Computed values

PbSb2Te4 (space group R-3m, no. 166) / r2SCAN + spin-orbit coupling (remark: The undoped crystal's own electrons and holes change the coefficient by 10 μV/K or more up to 10¹⁸ per cm³ at 300 K, up to 10¹⁹ at 600 K and up to 10²⁰ at 900 K, and the second set's often at heavier doping and lower temperature too. Those values hang on the gap, and on giving electrons and holes the same relaxation time. r2SCAN can close a real gap. HSE06 gives these bands a gap of 0.12 eV) / intrinsic Saa(600 K) -5 μV K⁻¹ / intrinsic Saa(900 K) -2 μV K⁻¹
6R-CaSi2 (space group R-3m) / r2SCAN + spin-orbit coupling (remark: The undoped crystal's own electrons and holes change the coefficient by 10 μV/K or more up to 10²¹ per cm³ at 300 K, up to 10²¹ at 600 K and up to 10²¹ at 900 K, and the second set's often at heavier doping and lower temperature too. Those values, of which some even have their sign reversed, hang on the overlap, and on giving electrons and holes the same relaxation time. r2SCAN can close a real gap. HSE06 gives these bands no gap) / intrinsic c-axis thermopower at 300 K 9 μV K⁻¹ / intrinsic c-axis thermopower at 600 K 18 μV K⁻¹
half-Heusler VCoSn (space group F-43m, no. 216) / HSE06 + spin-orbit coupling / undoped Seebeck coefficient at 600 K -42 μV K⁻¹ / undoped Seebeck coefficient at 900 K -43 μV K⁻¹
ordered AgIn0.5Ga0.5O2 (space group P-3m1, no. 164) / HSE06 + spin-orbit coupling / intrinsic Saa(900 K) -462 μV K⁻¹ / intrinsic c-axis thermopower at 900 K -771 μV K⁻¹
ordered SnSe0.2S0.8 (space group C2/m, no. 12) / HSE06 + spin-orbit coupling / thermopower S (undoped, best-conducting direction, 900 K) -11 μV K⁻¹ / Seebeck coeff. (intrinsic, 2nd most conductive direction, 900 K) -14 μV K⁻¹
BiAsS3 (space group Pnma, no. 62) / HSE06 + spin-orbit coupling / undoped Seebeck coefficient at 600 K -597 μV K⁻¹
tungsten sulfide selenide (space group P-3m1, no. 164) / HSE06 + spin-orbit coupling / intrinsic Saa(600 K) -116 μV K⁻¹ / intrinsic c-axis thermopower at 600 K -597 μV K⁻¹
Ga2S3 (space group R-3m) / HSE06 + spin-orbit coupling / undoped Seebeck coefficient at 600 K -453 μV K⁻¹ / undoped Seebeck coefficient at 900 K -311 μV K⁻¹
Ag2ZnIn2S5 (space group Cm, no. 8) / HSE06 + spin-orbit coupling / thermopower S (undoped, best-conducting direction, 600 K) -242 μV K⁻¹ / Seebeck coeff. (intrinsic, 2nd most conductive direction, 600 K) -889 μV K⁻¹ / undoped Seebeck coefficient along the third-best conducting direction at 600 K -1084 μV K⁻¹
PdTeI2 (space group P-1, no. 2) / HSE06 + spin-orbit coupling / Seebeck coeff. (intrinsic, 2nd most conductive direction, 300 K) 39 μV K⁻¹ / Seebeck coeff. (intrinsic, 2nd most conductive direction, 600 K) -10 μV K⁻¹ / Seebeck coeff. (intrinsic, 2nd most conductive direction, 900 K) -28 μV K⁻¹
indium(II) sulfide (space group R-3m, no. 166) / r2SCAN + spin-orbit coupling / intrinsic c-axis thermopower at 600 K 25 μV K⁻¹
Sc2Pt3Si2 (space group Pbam, no. 55) / HSE06 + spin-orbit coupling / intrinsic c-axis thermopower at 300 K 9 μV K⁻¹
Bi3InO7 (space group C2221, no. 20) / r2SCAN + spin-orbit coupling (remark: The undoped crystal's own electrons and holes change the coefficient by 10 μV/K or more up to 10¹⁹ per cm³ at 300 K, up to 10²⁰ at 600 K and up to 10²¹ at 900 K, and the second set's often at heavier doping and lower temperature too. Those values hang on the gap, and on giving electrons and holes the same relaxation time. r2SCAN usually makes a gap too narrow. HSE06 gives these bands a gap of 0.39 eV) / intrinsic c-axis thermopower at 300 K 64 μV K⁻¹ / intrinsic c-axis thermopower at 600 K 112 μV K⁻¹
BaCuScSe3 (space group Cmcm, no. 63) / HSE06 + spin-orbit coupling / undoped Seebeck coefficient at 600 K -50 μV K⁻¹
BaB2Se6 (space group Cmce) / r2SCAN + spin-orbit coupling / intrinsic Saa(900 K) 511 μV K⁻¹ / intrinsic Sbb(900 K) -384 μV K⁻¹
ordered BiSbTe1.5Se1.5 (space group R3m, no. 160) / HSE06 + spin-orbit coupling / undoped Seebeck coefficient at 300 K 38 μV K⁻¹ / undoped Seebeck coefficient at 600 K 43 μV K⁻¹ / undoped Seebeck coefficient at 900 K 29 μV K⁻¹